rhombohedral Pa2Mo2O11 (protactinium molybdenum oxide) (space group R-3m) by HSE06 -> computed smallest direct band-gap energy E_g,dir 4.60 eV
Ga(OH)F2 (space group Cc) by r2SCAN -> volume per atom 9.2 A^3/atom
monoclinic CsCr3O8 (cesium chromium oxide) (space group C2/m) by r2SCAN -> computed smallest direct band-gap energy E_g,dir 1.62 eV
CsSnI3 (space group R-3m) by HSE06 -> computed smallest direct band-gap energy E_g,dir 2.24 eV
hexagonal Cl3Li4NbS2 (space group P6_3/mmc) by r2SCAN+rVV10 -> net magnetization 0.00 μB/atom
monoclinic CaLu2Ag2S5 (calcium lutetium silver sulfide) (space group C2/m) by HSE06 -> B (HSE06) 62 GPa, shear modulus (HSE06) 30 GPa, Young's modulus E from the HSE06 hybrid functional 79 GPa
GeAs2Te4 (space group R-3m) by r2SCAN+rVV10 -> computed energy band gap 0.28 eV
cubic NbPo4Tl3 (space group I-43m) by r2SCAN+rVV10 -> net magnetization 0.00 μB/atom
orthorhombic intermetallic La2Sn5 (space group Cmmm) by r2SCAN -> density 7.25 g/cm³, atomization energy per atom 4.09 eV atom⁻¹, electronic density of states at the Fermi level N(E_F) 0.37 per eV per atom
BaNbO2F3 (space group P4/nmm) by r2SCAN+rVV10 -> computed energy band gap 1.83 eV
monoclinic K2PbCl6 (potassium lead chloride) (space group P2_1/c) by r2SCAN -> net magnetization 0.00 μB/atom
trigonal Ba3CdOs2O9 (barium cadmium osmium oxide) (space group P-3m1) by TASK -> computed smallest vertical gap minus fundamental gap at the TASK level 0.07 eV